LDA run on (001)-oriented C54 titanium digermanide surface [Fddd, #70], 6.5-Å-thick slab (remark: doubtful: it includes the strain energy of another functional's geometry) finished: surface energy = 1.94 J/m²
PBE run on (001)-oriented NiCu₂ surface [I4/mmm, #139], 5.3-Å-thick slab (remark: doubtful: it includes the strain energy of another functional's geometry) finished: surface energy = 1.48 J/m²